{"compound": "cubic GaP", "space_group": "F-43m, no. 216", "system": "in tension along [110], other stresses relaxed", "method": "r²SCAN", "interatomic distance of the most elongated Ga-P neighbor pair at 0% strain in tension [Å]": 2.361, "interatomic distance of the most elongated Ga-P neighbor pair at 1% strain in tension [Å]": 2.369, "interatomic distance of the most elongated Ga-P neighbor pair at 2.5% strain in tension [Å]": 2.382, "interatomic distance of the most elongated Ga-P neighbor pair at 5% strain in tension [Å]": 2.406, "interatomic distance of the most elongated Ga-P neighbor pair at 7.5% strain in tension [Å]": 2.431, "interatomic distance of the most elongated Ga-P neighbor pair at 10% strain in tension [Å]": 2.459}